{"compound": "interfacial In dangling bond backed by two P and one O, with Cl added, in HfO2 on In-terminated InP(001)", "system": "1.0 Å into the InP from interface 2, the lower cation-terminated (001) face of InP against HfO2", "method": "r2SCAN meta-GGA", "remark": "one site in one model; the site was built around H, so may be tight; a lower structure may be missing; the passivant also bonds to other atoms; not checked against measurements", "passivation energy referenced to molecular Cl2 (negative = exothermic, E_F at mid-gap of InP) [eV]": -1.41, "passivation energy using HCl, liberating 1/2 H2, negative when exothermic, with E_F at gap centre of InP [eV]": -0.44}
{"compound": "V_O–Cl pair near the amorphous HfO2/1L WS2 heterointerface", "system": "1.1 Å into the amorphous HfO2 from interface 1", "method": "HSE06+D3(BJ)", "remark": "one site in one model; the defect moves or rebonds away from this site; a lower structure may be missing; not checked against measurements", "ΔE_rxn for passivation against Cl2 molecules at a mid-gap E_F of monolayer WS2 (negative exothermic) [eV]": -1.41, "passivation reaction energy (negative if exothermic) from HCl, releasing 1/2 H2 (Fermi level at mid-gap of monolayer WS2) [eV]": -0.44}